Computed values

Sc3Os3Ge2B (Pnma) was studied in r2SCAN, where its E_form equals -0.6 eV atom⁻¹.
Within Boltzmann equation in r2SCAN+rVV10, AgAlTe2 (P-4m2) (temperature: 300) is found to have a directionally averaged lattice thermal conductivity κ_L at 300 K from the r2SCAN phonon BTE of 2.28 W/m-K, a lowest directional κ_L at 300 K (r2SCAN+vdW) of 1.62 W/m-K, a κ_L,max/κ_L,min (r2SCAN+vdW, 300 K) of 1.6, a mean phonon Γ/ω (r2SCAN+vdW, 300 K) of 3.4 % and a fractional contribution of intermode tunnelling to κ_ph at T = 300 K from the phonon Boltzmann equation in r2SCAN of 2.71 %.
The (0001) surface of K4Zn7Sn6Sb10 (R3m) was studied in r2SCAN (remark: may be polar), where its specific surface energy equals 0.5 J m⁻².
LiBiTe2 (Fd-3m) was studied in r2SCAN+rVV10, where its calculated bandgap energy equals 1.6 eV.
Bi5Se8 (F-43m) was studied in r2SCAN+rVV10, where its cell volume per atom equals 33 Å3/atom.
Within r2SCAN, the (0001) GaCo surface (P-31m) is found to have a specific surface energy of 1.7 J m⁻².
Within r2SCAN with the gap of HSE06, with independent particles, TaNS (R-3m) is found to have a highest principal refractive index n_max (1550 nm) of 3.24.
SnSrN2 (R-3m) was studied in r2SCAN, where its bulk modulus equals 142 GPa.
RhTe2 (P-3m1) (wavelength: 1064, thickness: 10) was studied in r2SCAN, where its color coordinate b* equals 1, its CIELAB chroma equals 1, its solar absorptance of a flat surface equals 40 %, its visible light transmittance of a film 10 nm thick equals 21 %, its width of the hyperbolic energy window equals 0.00 eV and its reflectivity difference ΔR between polarisations at λ = 1064 nm equals 20 points.
Within r2SCAN, for the best-conducting or the mean polarisation, Cs2BaSb (F-43m) (remark: above a zero of ε1 at 1.34 eV that is too damped to count) is found to have a lowest plasmon energy for the electric field along the most conductive direction or averaged over directions of 4.42 eV.
braggite (Pt3PdS4) was studied in HSE06, where its calculated bandgap energy equals 1.3 eV.
Sc2AgTlTe4 (Cmcm) was studied in r2SCAN, where its E_form equals -0.9 eV atom⁻¹.
Within r2SCAN+rVV10, NF3 (Fd-3) is found to have a cell volume per atom of 16 Å3/atom.
Within r2SCAN's bands fitted to HSE06's (with spin-orbit coupling), PbS2 (P2) (temperature: 300, bands: hse06, carriers: holes, doping: 19) is found to have an E_g used (HSE06+SOC) of 0.79 eV.
Within AMSET without the carriers' screening of phonons (r2SCAN's bands fitted to HSE06's, with spin-orbit coupling), marcasite-type RuTe2 (temperature: 600, bands: hse06, carriers: electrons, doping: 19) is found to have a S (AMSET, n_e = 10¹⁹ cm⁻³, T = 600 K) of -464 μV/K, an n-type PF_max at 600 K calculated with AMSET of 60.8 μW/(cm K²), a maximum n-type power factor along the best axis at 600 K (AMSET) of 76.3 μW/(cm K²), a best-to-worst-axis S²σ ratio at 600 K from AMSET, at the electron concentration that maximizes the best-axis S²σ of 1.7 and a maximum figure of merit zT under electron doping at 600 K using an assumed lattice thermal conductivity of 1.22.
Within PBEsol, CaSrGe3 (Pnma) is found to have a calculated bandgap energy of 0.0 eV.
BiPtK (P213) was studied in r2SCAN, intrinsic part, bands filled at 300 K, where its spin Hall conductivity (r2SCAN) equals 278 ħ/e S/cm and its r²SCAN intrinsic SHC for a spin current polarized along its flow direction equals 32 ħ/e S/cm.
Within r2SCAN, Zr4C3Cl2 (P-3m1) is found to have a width of the hyperbolic energy window of 0.27 eV, a CIELAB chroma of 4, a lightness L* of 58, an a* (+ red, − green) of 4, a color coordinate b* of 3 and a lowest principal plasma energy of 0.40 eV.
Ti2Bi2O7 (P32) was studied in r2SCANh, where its clamped-ion dielectric permittivity ε(∞) equals 5.96, its frequency of the lowest Γ-point optical mode equals 16 cm-1 and its wavenumber of the highest vibrational mode at the Brillouin zone center with TO–LO splitting equals 813 cm-1.
the (310) Nb2MgSi2 surface (P4/mbm) was studied in r2SCAN, where its specific surface energy equals 1.9 J m⁻².
Be (R-3m) was studied in vdW-DF3-opt2, where its magnetic moment per atom equals 0.0 Bohr magnetons per atom.
Within HSE06, AgNiCoO4 (P21/m) is found to have a calculated minimum direct band gap of 1.86 eV.
Mn12Dy11C18 (I-43m) was studied in r2SCAN, where its bulk modulus equals 155 GPa.
the (010) In6Cu3TlSiTe13 surface (P1) was studied in r2SCAN+rVV10, where its specific surface energy equals 0.3 J m⁻².